Calculated properties

r²SCAN gives a Zn atom (bonded to 4 O; 3.24 Å from the defect) at interstitial H (charge -1; as H on metal; nearest metals Zn at 1.7 Å, Zn at 1.7 Å, Zn at 2.5 Å, Zn at 2.7 Å and Zn at 2.8 Å) in amorphous In-Zn-O with In:Zn = 1:3 (remark: such values missed their lab check; a learned potential made the glass; usually not the lowest form at this charge) a ⁶⁷Zn quadrupole coupling C_Q (eQV_zz/h) of 25.2 MHz and a quadrupole asymmetry parameter η of 0.45.